Calculated properties

We ran r²SCAN+rVV10 on SnRhS (P21/c) and found that its calculated band gap is 0.26 eV.